Simulation summary

Formula & Space group & Functional & Result \\
\hline
LaSnY & I4/mmm & r²SCAN & EFG V_zz (Sn) -2.50 ×10²¹ V/m²; EFG asymmetry parameter η at the Sn site 0.00 \\
AlPt6V & P4/mmm & r²SCAN & bulk modulus K 252 GPa \\